Relaxed structures from a DFT study of C on O's site next to N on O's site in HfO2 (Pca21); at a 4-fold site of O

They can include metastable forms, forms that only their symmetry keeps from distorting, and reference structures, such as a clean host or a free molecule. Many lattices were held, and may come from another functional. Learned potentials proposed many of the starting structures, and made any amorphous part.

A supercell with the defect (1 C, 32 Hf, 1 N and 62 O atoms, charge +1), relaxed in r2SCAN:
96
Lattice="10.4922 0 0 0 5.0301 10.1176 5.2461 -10.0602 0" pbc="T T T"
Hf 10.707 -8.956 0.005
Hf 5.427 -8.919 -0.001
Hf 8.249 -6.398 0.006
Hf 13.252 -6.214 0.004
Hf 10.66 -3.864 0.001
Hf 5.165 -3.673 0.157
N 6.617 -5.222 0.784
O 11.888 -5.24 1.271
O 3.961 -4.89 1.317
O 9.304 -4.872 1.271
O 1.384 -0.217 1.265
O 6.641 -0.25 1.301
O 4.009 0.183 1.264
O 9.264 0.172 1.264
O 3.406 -2.24 1.708
O 5.95 -7.9 1.813
O 11.189 -7.935 1.827
O 13.785 -7.239 1.826
O 11.194 -2.869 1.826
O 8.583 -2.197 1.799
O 8.594 -7.219 1.906
O 5.949 -2.87 1.932
Hf 4.999 -6.276 2.549
Hf 7.716 -3.887 2.474
Hf 12.927 -3.854 2.531
Hf 10.308 -1.177 2.547
Hf 2.436 1.147 2.546
Hf 10.355 -6.218 2.554
Hf 5.065 -1.143 2.578
Hf 7.683 1.14 2.557
O 6.482 -5.243 3.633
O 11.723 -5.215 3.8
O 3.845 -4.832 3.804
O 9.1 -4.829 3.77
O 1.216 -0.201 3.799
O 3.834 0.188 3.81
O 9.076 0.178 3.806
O 6.459 -0.209 3.891
O 15.025 -7.196 4.345
O 12.422 -2.845 4.332
O 9.816 -7.185 4.384
O 7.206 -2.9 4.357
O 4.535 -2.164 4.363
O 9.782 -2.143 4.379
O 1.915 2.158 4.351
O 7.171 2.166 4.356
Hf 8.048 -6.203 5.017
Hf 5.435 -3.861 5.013
Hf 13.269 -6.178 5.052
Hf 10.668 -3.838 5.053
Hf 2.802 -1.167 5.09
Hf 8.03 -1.182 5.119
Hf 5.426 1.198 5.123
Hf 10.66 1.159 5.061
O 6.631 -5.229 6.248
O 11.894 -5.206 6.316
O 9.257 -4.812 6.289
O 14.518 -4.818 6.313
O 11.901 -0.18 6.326
O 9.277 0.204 6.323
O 4.037 0.203 6.351
O 6.667 -0.184 6.53
O 3.318 2.885 6.848
O 11.235 -2.851 6.853
O 5.947 -2.849 6.876
O 8.588 -2.167 6.915
O 3.353 -2.136 6.924
O 0.686 2.165 6.872
O 5.967 2.196 6.884
O 8.57 2.882 6.854
Hf 10.312 -6.159 7.542
Hf 15.573 -6.188 7.557
Hf 7.691 -3.869 7.552
Hf 12.964 -3.861 7.588
Hf 10.349 -1.158 7.561
Hf 2.444 1.201 7.592
Hf 7.741 1.265 7.644
Hf 5.058 -1.16 7.651
O 6.472 -5.261 8.814
O 11.749 -5.248 8.844
O 9.115 -4.794 8.818
O 14.366 -4.843 8.85
O 11.697 -0.192 8.856
O 9.077 0.147 8.85
O 3.771 0.208 8.879
O 4.502 2.969 9.322
O 7.235 -3.003 9.447
O 12.479 -2.916 9.426
O 9.946 -2.223 9.367
O 4.599 -2.135 9.447
O 7.095 2.148 9.411
O 1.911 2.177 9.415
O 9.743 2.821 9.353
C 6.409 -0.319 9.597
Hf 8.049 3.839 10.108
Hf 2.779 3.909 10.08

A supercell with the defect (1 C, 32 Hf, 1 N and 62 O atoms, charge +1), relaxed in HSE06:
96
Lattice="10.4922 0 0 0 5.0301 10.1176 5.2461 -10.0602 0" pbc="T T T"
Hf 5.428 -8.913 0.005
Hf 10.706 -8.949 0.013
Hf 8.242 -6.395 0.005
Hf 13.256 -6.216 0.01
Hf 10.66 -3.861 0.008
Hf 5.168 -3.671 0.17
N 6.641 -5.189 0.775
O 11.902 -5.23 1.275
O 3.978 -4.9 1.324
O 9.318 -4.881 1.274
O 1.398 -0.203 1.269
O 6.652 -0.236 1.305
O 4.02 0.171 1.266
O 9.277 0.162 1.266
O 3.417 -2.256 1.693
O 5.957 -7.887 1.802
O 11.197 -7.923 1.817
O 13.791 -7.251 1.815
O 11.205 -2.858 1.814
O 8.592 -2.208 1.785
O 8.601 -7.229 1.89
O 5.961 -2.852 1.919
Hf 7.714 -3.879 2.486
Hf 12.928 -3.853 2.537
Hf 4.99 -6.289 2.569
Hf 10.352 -6.22 2.559
Hf 10.308 -1.18 2.551
Hf 5.065 -1.145 2.584
Hf 7.682 1.145 2.565
Hf 2.436 1.153 2.552
O 6.464 -5.229 3.63
O 11.708 -5.206 3.805
O 3.827 -4.846 3.813
O 9.085 -4.842 3.775
O 1.202 -0.19 3.801
O 3.817 0.174 3.809
O 9.063 0.166 3.807
O 6.446 -0.2 3.896
O 7.149 -7.89 4.337
O 12.406 -7.884 4.345
O 15.01 -7.211 4.339
O 7.196 -2.891 4.346
O 12.412 -2.836 4.321
O 4.525 -2.178 4.349
O 9.804 -7.2 4.37
O 9.771 -2.155 4.364
Hf 8.05 -6.21 5.028
Hf 5.433 -3.859 5.021
Hf 13.262 -6.181 5.064
Hf 10.666 -3.834 5.062
Hf 2.8 -1.173 5.095
Hf 8.03 -1.186 5.124
Hf 5.424 1.203 5.13
Hf 10.66 1.159 5.07
O 6.643 -5.219 6.25
O 11.904 -5.195 6.323
O 9.27 -4.825 6.295
O 14.529 -4.829 6.319
O 11.912 -0.171 6.33
O 9.289 0.191 6.322
O 4.047 0.192 6.351
O 6.675 -0.175 6.538
O 11.244 -2.839 6.841
O 3.329 2.871 6.836
O 8.581 2.873 6.845
O 5.956 -2.841 6.863
O 8.597 -2.178 6.899
O 3.363 -2.147 6.911
O 0.695 2.174 6.86
O 5.978 2.209 6.867
Hf 10.313 -6.164 7.555
Hf 15.574 -6.192 7.567
Hf 7.693 -3.866 7.559
Hf 12.965 -3.857 7.597
Hf 10.349 -1.161 7.568
Hf 2.444 1.202 7.6
Hf 7.745 1.273 7.646
Hf 5.056 -1.168 7.651
O 6.462 -5.253 8.818
O 9.103 -4.808 8.823
O 9.068 0.14 8.848
O 11.737 -5.234 8.85
O 14.355 -4.853 8.854
O 11.686 -0.183 8.861
O 3.763 0.194 8.879
O 9.735 2.811 9.343
O 4.491 2.953 9.313
O 7.226 -2.992 9.431
O 12.467 -2.901 9.413
O 9.929 -2.231 9.357
O 4.59 -2.147 9.433
O 1.901 2.185 9.401
O 7.088 2.165 9.391
C 6.411 -0.307 9.603
Hf 8.049 3.837 10.114
Hf 2.779 3.904 10.086

A supercell with the defect (1 C, 32 Hf, 1 N and 62 O atoms, charge +1), relaxed in PBEsol:
96
Lattice="10.4922 0 0 0 5.0301 10.1176 5.2461 -10.0602 0" pbc="T T T"
Hf 10.71 -8.959 0.003
Hf 8.253 -6.403 0.002
Hf 13.254 -6.212 0.003
Hf 5.161 -3.669 0.159
N 6.62 -5.217 0.783
O 11.89 -5.24 1.275
O 3.965 -4.893 1.323
O 9.306 -4.873 1.271
O 6.639 -0.253 1.306
O 1.382 -0.22 1.27
O 4.007 0.184 1.269
O 9.262 0.171 1.269
O 3.411 -2.243 1.697
O 5.952 -7.901 1.809
O 11.188 -7.937 1.824
O 13.784 -7.24 1.825
O 11.195 -2.871 1.824
O 8.583 -2.201 1.797
O 8.592 -7.217 1.906
O 5.946 -2.871 1.936
Hf 4.998 -6.279 2.55
Hf 7.709 -3.897 2.46
Hf 12.928 -3.854 2.528
Hf 10.305 -1.179 2.547
Hf 2.434 1.145 2.546
Hf 10.354 -6.217 2.552
Hf 5.063 -1.141 2.577
Hf 7.681 1.139 2.556
O 6.482 -5.246 3.638
O 11.724 -5.216 3.803
O 3.845 -4.831 3.809
O 9.099 -4.826 3.77
O 1.217 -0.203 3.803
O 3.834 0.19 3.817
O 9.075 0.178 3.812
O 6.458 -0.21 3.895
O 15.022 -7.197 4.344
O 12.423 -2.845 4.329
O 1.913 2.157 4.348
O 12.415 -7.894 4.352
O 9.815 -7.182 4.383
O 7.206 -2.902 4.352
O 4.532 -2.163 4.36
O 9.781 -2.14 4.379
Hf 8.048 -6.2 5.012
Hf 5.438 -3.86 5.01
Hf 10.669 -3.838 5.049
Hf 13.269 -6.177 5.05
Hf 2.805 -1.168 5.094
Hf 8.029 -1.183 5.118
Hf 5.427 1.199 5.122
Hf 10.66 1.157 5.06
O 6.629 -5.23 6.252
O 11.892 -5.205 6.319
O 9.254 -4.807 6.29
O 14.517 -4.817 6.317
O 11.901 -0.179 6.331
O 9.276 0.207 6.329
O 4.037 0.206 6.36
O 6.668 -0.181 6.531
O 11.238 -2.85 6.848
O 3.318 2.889 6.844
O 5.949 -2.846 6.872
O 8.588 -2.164 6.916
O 3.358 -2.132 6.929
O 0.686 2.164 6.869
O 5.968 2.197 6.882
O 8.568 2.883 6.853
Hf 10.31 -6.155 7.536
Hf 7.688 -3.869 7.548
Hf 15.571 -6.187 7.554
Hf 12.964 -3.86 7.586
Hf 10.348 -1.156 7.558
Hf 2.444 1.203 7.59
Hf 7.737 1.265 7.647
Hf 5.066 -1.152 7.658
O 6.471 -5.263 8.817
O 11.752 -5.251 8.847
O 9.117 -4.791 8.821
O 14.368 -4.84 8.855
O 11.697 -0.193 8.861
O 9.076 0.145 8.856
O 3.768 0.211 8.887
O 9.739 2.819 9.347
O 4.502 2.971 9.314
O 7.235 -3.007 9.447
O 12.482 -2.918 9.425
O 9.95 -2.223 9.363
O 7.09 2.142 9.417
O 1.909 2.178 9.413
O 4.609 -2.126 9.455
C 6.402 -0.326 9.595
Hf 5.428 -3.892 10.116
Hf 10.661 1.165 10.115
Hf 8.05 3.838 10.107
Hf 2.781 3.912 10.076

A supercell with the defect (1 C, 32 Hf, 1 N and 62 O atoms, charge +1), relaxed in RPBE:
96
Lattice="10.4922 0 0 0 5.0301 10.1176 5.2461 -10.0602 0" pbc="T T T"
Hf 8.254 -6.405 0.003
Hf 5.171 -3.682 0.127
N 6.594 -5.26 0.783
O 11.872 -5.254 1.262
O 3.945 -4.872 1.303
O 9.286 -4.859 1.261
O 6.627 -0.27 1.295
O 1.365 -0.234 1.259
O 3.994 0.205 1.259
O 9.246 0.187 1.258
O 3.379 -2.205 1.74
O 11.172 -7.955 1.847
O 5.937 -7.919 1.829
O 13.77 -7.217 1.845
O 11.173 -2.888 1.844
O 8.565 -2.179 1.82
O 8.572 -7.192 1.935
O 5.924 -2.902 1.948
Hf 5.01 -6.259 2.522
Hf 10.357 -6.215 2.546
Hf 7.715 -3.895 2.453
Hf 12.926 -3.851 2.521
Hf 10.306 -1.174 2.541
Hf 2.436 1.142 2.539
Hf 7.683 1.138 2.548
Hf 5.063 -1.145 2.568
O 6.506 -5.264 3.626
O 11.743 -5.23 3.79
O 3.867 -4.812 3.79
O 9.119 -4.808 3.76
O 1.235 -0.217 3.793
O 3.855 0.209 3.808
O 9.092 0.194 3.802
O 6.475 -0.224 3.884
O 9.837 -7.162 4.408
O 15.049 -7.172 4.355
O 7.223 -2.917 4.37
O 12.44 -2.862 4.352
O 4.553 -2.142 4.386
O 9.799 -2.121 4.402
O 1.935 2.136 4.375
O 7.189 2.147 4.377
Hf 8.048 -6.197 5.001
Hf 13.278 -6.176 5.036
Hf 5.439 -3.861 4.999
Hf 10.67 -3.842 5.041
Hf 2.806 -1.162 5.085
Hf 8.03 -1.18 5.112
Hf 5.429 1.193 5.114
Hf 10.658 1.16 5.05
O 6.614 -5.245 6.24
O 11.88 -5.223 6.305
O 9.239 -4.793 6.278
O 14.504 -4.802 6.303
O 11.887 -0.193 6.32
O 4.024 0.219 6.35
O 9.26 0.223 6.322
O 6.658 -0.197 6.521
O 5.932 -2.863 6.894
O 11.22 -2.87 6.871
O 3.339 -2.115 6.949
O 8.571 -2.148 6.94
O 0.668 2.146 6.892
O 5.944 2.169 6.916
O 3.299 2.909 6.868
O 8.55 2.897 6.871
Hf 10.309 -6.154 7.527
Hf 15.57 -6.185 7.544
Hf 7.686 -3.872 7.54
Hf 12.964 -3.863 7.576
Hf 10.347 -1.156 7.551
Hf 2.443 1.202 7.579
Hf 7.735 1.255 7.642
Hf 5.067 -1.15 7.653
O 6.483 -5.275 8.804
O 11.767 -5.268 8.834
O 9.132 -4.773 8.809
O 14.382 -4.829 8.842
O 11.714 -0.203 8.848
O 3.788 0.227 8.874
O 9.087 0.155 8.851
O 4.524 2.998 9.344
O 12.501 -2.94 9.448
O 9.975 -2.204 9.388
O 7.108 2.118 9.442
O 1.929 2.162 9.437
O 9.756 2.836 9.368
O 7.247 -3.022 9.467
O 4.62 -2.112 9.471
C 6.407 -0.344 9.58
Hf 5.425 -3.894 10.109
Hf 10.711 -3.935 10.112
Hf 13.25 -1.181 10.11
Hf 10.661 1.163 10.107
Hf 8.05 3.839 10.099
Hf 2.78 3.917 10.072
